Computed values

compound; symmetry; method; average hole effective mass [m₀]
Zn3Ta2O8; C2/c; r2SCAN+rVV10, averaged at 300 K; 4.90
ilmenite NaBiO3; R-3; r2SCAN, averaged at 300 K, over all directions; 11.94
Si3As4; P-43m; r2SCAN+rVV10, averaged at 300 K; 0.36
Sr2DyRuO6; C2/m; r2SCAN+rVV10, without spin-orbit coupling, averaged at 300 K, over all directions; 3.97
CaY2S4; Pnma; r2SCAN, averaged at 300 K, over all directions; 1.06
Tl2TeS4; C2/m; r2SCAN+rVV10, without spin-orbit coupling, averaged at 300 K, over all directions; 0.48
MgCdZn2S4; I-4; r2SCAN+rVV10, averaged at 300 K; 0.97
Mg2CdSe3; Cc; r2SCAN+rVV10, averaged at 300 K; 1.16
silicon dioxide; I-42d; r2SCAN+rVV10, averaged at 300 K; 5.47
barium orthovanadate; R-3m; r2SCAN, averaged at 300 K, over all directions; 3.72
MgMo2O4; Fd-3m; r2SCAN+U+rVV10, without spin-orbit coupling, averaged at 300 K, over all directions; 2.47
ordered InSe0.5S0.5; R3m; r2SCAN, averaged at 300 K; 0.35
geikielite (magnesium metatitanate); R-3; r2SCAN, averaged at 300 K, over all directions; 4.16
CuGaSeS; I2_12_12_1; r2SCAN+rVV10, without spin-orbit coupling, averaged at 300 K, over all directions; 0.76
CaSmAlO4; I4mm; r2SCAN+rVV10, averaged at 300 K; 1.25
Li2ZrS3; C2/m; r2SCAN+rVV10, without spin-orbit coupling, averaged at 300 K, over all directions; 0.91
Sc4O4Se3; Amm2; r2SCAN+rVV10, averaged at 300 K; 0.49
CaPrCrO4; Cmc21; r2SCAN+rVV10, without spin-orbit coupling, averaged at 300 K, over all directions; 3.09